First-principles data

Calculations on CsClF6 (No. 148) with DFT-LDA yield a formation energy per atom of -1.58 eV/atom.
With r²SCAN, we obtain for SrCaSn2O6 (Pmn21) a lattice parameter a of 7.989 Å, a b of 5.718 Å and a unit cell dimension c of 5.622 Å.
Calculations on BaMg5Ga2 (No. 71) with GGA-PBEsol yield a density of states N(E) averaged over approximately EF ± 0.4 eV of 0.416 states/eV per atom.
With MGGAC, we obtain for Ni6AuAg3In2 (No. 156) a density of states N(E) averaged over approximately EF ± 0.4 eV of 0.921 states/eV per atom.